{"compound": "Sn2Sb2Te5", "space_group": "Cm", "method": "GGA-PBEsol", "formation energy [eV per atom]": -0.15}
{"compound": "alpha-PbO2", "space_group": "Pbcn", "system": "(100) surface, 5.1 Å film", "method": "GGA-PBE", "calculated smallest direct gap [eV]": 0.518}
{"compound": "H4MgMnO4", "system": "sheet", "method": "GGA-PBEsol", "remark": "not the ground state", "mean in-plane Young's modulus of the sheet [N/m]": 54.17, "largest spin moment on one atom [μB]": 4.120}
{"compound": "ZrP", "space_group": "Fm-3m", "method": "BLYP", "remark": "doubtful: the k-mesh, or the interpolation on it, may be too coarse", "density of states within about 0.4 eV of the Fermi level [states/eV per atom]": 0.491}
{"compound": "6H-SiC", "space_group": "P63mc", "system": "N substituting for C (site 2 of 3), 16.7% N", "method": "r²SCAN", "lattice constant a [Å]": 3.076, "lattice constant c [Å]": 14.92, "mean distance from the doped site to its 4 nearest neighbours [Å]": 1.869, "change in volume per atom [%]": -1.308}
{"compound": "VMoS4", "space_group": "P-6m2", "system": "neutral S-site vacancy (next to 3 Mo), 24-atom cell, from the pure elements", "method": "SevenNet-l3i5 (machine-learned potential)", "remark": "doubtful: it includes the strain energy of another functional's geometry", "formation energy [eV]": 2.36}
{"compound": "ReMoSe4", "space_group": "C2/m", "system": "sheet, 2 layers", "method": "PBE+D3(BJ)", "work function [eV]": 4.16}
{"compound": "cubic dimagnesium stannide", "system": "(110) surface plane, 7.1 Å film", "method": "PBE+D3(BJ)", "remark": "doubtful: it includes the strain energy of another functional's geometry", "surface energy [J/m²]": 0.86}
{"compound": "γ-lithium metaaluminate", "system": "(001) surface plane, 6.3 Å film", "method": "GGA-PBE", "ionization potential [eV]": 6.31}
{"compound": "Ga2In2P3As", "space_group": "R3m", "method": "HSE06", "calculated band gap [eV]": 0.72}
{"compound": "Nb2Br7Cl", "space_group": "Cm", "method": "vdW-DF-cx", "mean electron effective mass [electron masses]": 1.35}
{"compound": "Mg4SSe3", "space_group": "Pm", "system": "Sb substituting for S, 1 in 4", "method": "SevenNet-l3i5 (machine-learned potential)", "substitution energy [eV]": 2.65}